[DFT (r2SCAN)] Au8GaSb2 (space group C2/m): enthalpy of formation = 0.01 eV per atom